{"formula": "Hf3Nb2Ge3 (hafnium niobium germanide)", "sg": "P6_3/mcm", "xc": "r²SCAN", "interband ε2 at 3 eV": 15, "interband ε2 at 5 eV": 11}
{"formula": "BaPd3P2 (barium palladium phosphide)", "sg": "C2/m", "xc": "r²SCAN", "interband ε2 at 3 eV": 7.9, "interband ε2 at 5 eV": 6.1}
{"formula": "YScMo2C3 (yttrium scandium molybdenum carbide)", "sg": "Cm", "xc": "r²SCAN", "interband ε2 at 3 eV": 13, "interband ε2 at 5 eV": 10}
{"formula": "Pt6B (platinum boride)", "sg": "C2/c", "xc": "r²SCAN", "interband ε2 at 0.5 eV": 96, "interband ε2 at 0.75 eV": 61, "interband ε2 at 1 eV": 42, "interband ε2 at 1.25 eV": 32, "interband ε2 at 1.5 eV": 26, "interband ε2 at 2 eV": 17}
{"formula": "La2Pd4AlGe3 (lanthanum palladium aluminum germanide)", "sg": "P-4m2", "xc": "r²SCAN", "interband ε2 at 3 eV": 7.1, "interband ε2 at 5 eV": 7.6}
{"formula": "Sc2AgAl8", "sg": "P4/mmm", "xc": "r²SCAN", "interband ε2 at 0.5 eV": 49, "interband ε2 at 0.75 eV": 43, "interband ε2 at 1 eV": 28, "interband ε2 at 1.25 eV": 29, "interband ε2 at 1.5 eV": 25, "interband ε2 at 2 eV": 28}
{"formula": "intermetallic ScCuZn2", "sg": "F-43m", "xc": "r²SCAN", "interband ε2 at 0.5 eV": 16, "interband ε2 at 0.75 eV": 15, "interband ε2 at 1 eV": 28, "interband ε2 at 1.25 eV": 29, "interband ε2 at 1.5 eV": 24, "interband ε2 at 2 eV": 14}
{"formula": "HfNiAs (hafnium nickel arsenide)", "sg": "Pnma", "xc": "r²SCAN", "interband ε2 at 0.5 eV": 40, "interband ε2 at 0.75 eV": 35, "interband ε2 at 1 eV": 26, "interband ε2 at 1.25 eV": 19, "interband ε2 at 1.5 eV": 18, "interband ε2 at 2 eV": 20}